DFT results

HSE06 run on BaNi2Ga2 [I4/mmm], neutral B interstitial, 25-atom cell finished: D(E) averaged from about 0.4 eV below to about 0.4 eV above E_F = 0.461 states/eV per atom